DFT results

alpha-silver gallium oxide (R-3m) was studied in r2SCAN, where its Fröhlich coupling constant α for electrons equals 0.766, its polaron binding energy E_pol (electron) equals 49 meV, its conduction-band polaron mass equals 0.41 m_e and its effective LO phonon energy ħω_LO equals 64 meV.

Within r2SCAN, ZrVGe (I4/mmm) is found to have a 1D u_rms(Zr) at 0 K of 0.034 Å, a 1D u_rms(V) at 0 K of 0.041 Å and a 1D u_rms(Ge) at 0 K of 0.036 Å.